DFT results

We ran PBEsol on LaIrSbO (P4/nmm) and found that its bulk elastic modulus is 96 GPa.

When Ga2S2Se (I41md) is calculated with PBEsol, the bulk elastic modulus is 28 GPa.

We ran PET-OMAD-S (machine-learned potential) on ScHfPt4Si2 (Amm2) and found that its bulk elastic modulus is 195 GPa.

We ran PET-OMat-S (machine-learned potential) on VIr8Ni2 (C2/m) and found that its bulk elastic modulus is 301 GPa.

We ran MACE-MPA-0 (machine-learned potential) on Nb2CoIr (Pmn21) (remark: doubtful: it relaxed to a cell whose proportions differ from the given one's by over 8%) and found that its bulk elastic modulus is 214 GPa.

We ran PBEsol on MgPb6S7 (C2/m) and found that its bulk elastic modulus is 57 GPa.

When Cs2KRbCa4Bi4 (I4mm) is calculated with LDA, the bulk elastic modulus is 20 GPa.

When Rh3CuGa4 (I4/mmm) is calculated with r2SCAN, the bulk elastic modulus is 175 GPa.

When Zr3Ti4As4 (Immm) is calculated with PBEsol, the bulk elastic modulus is 144 GPa.

When Sr3Au2Al7 (R-3m) is calculated with PBEsol, the bulk elastic modulus is 65 GPa.

When MgMnBi2S4Cl2 (C2/m) is calculated with PBEsol (remark: not the ground state), the bulk elastic modulus is 44 GPa.

We ran PBEsol on Ni3Co (P63/mmc) and found that its bulk elastic modulus is 234 GPa.

When La2RuAlO6 (R-3) is calculated with SevenNet-0 (machine-learned potential), the bulk elastic modulus is 175 GPa.

When LaTl5Te4 (C2/m) is calculated with PBEsol, the bulk elastic modulus is 25 GPa.

When Mo5Ir4Ni (P4/mmm) is calculated with SevenNet-0 (machine-learned potential), the bulk elastic modulus is 289 GPa.

When In3Se2S2 (C2/m) is calculated with PBEsol, the bulk elastic modulus is 46 GPa.